{"formula": "O vacancy near the interface of amorphous SiO2 on monolayer MoS2", "case": "distance to interface 1 = 4.1 Å, in a-SiO2, Si coordination number 2", "xc": "TASK", "remark": "one site in one model; shallow levels aren't counted", "stable charge across the gap of monolayer MoS2 [e]": 0.00}
{"formula": "O dangling bond (backed by three Hf) with added H near the interface of amorphous HfO2 on monolayer MoS2", "case": "z = 1.5 Å into amorphous HfO2, with z = 0 at interface 2", "xc": "HSE06+D3(BJ)", "remark": "one site in one model; shallow levels aren't counted; a lower structure may be missing", "stable charge across the gap of monolayer MoS2 [e]": 0.00}
{"formula": "O vacancy near the interface of amorphous Al2O3 on monolayer MoS2", "case": "distance to interface 1 = 1.5 Å, in a-Al2O3, Al coordination number 3", "xc": "HISS", "remark": "one site in one model; shallow levels aren't counted; includes a wider rearrangement of the stack; a lower structure may be missing", "stable charge across the gap of monolayer MoS2 [e]": 2}